Simulation summary

When thermal ALD of nickel films on the Ni(111) substrate by sequential exposures to [Ni(acac)2] and O2 (doses: 10 Pa for 2 s then 100 Pa for 10 s, with 5 s purges, acac: acetylacetonate) is calculated with a mean-field microkinetic model on RPBE//rev-vdW-DF2 (worse than guessing on published processes) (remark: this model missed its lab check; the growth of metal is probably false, as such processes give oxides; the model has no sink for the precursor's carbon, so any that stays limits growth; saturation is unsure, as dense layers rebuild the surface; no growth of Ni, with solid NiO favoured; that may be false, as this functional puts deposition too far uphill), the net per-cycle Ni growth at 100 °C is 0.00 atoms/nm² and the net per-cycle Ni growth at 200 °C is 0.00 atoms/nm².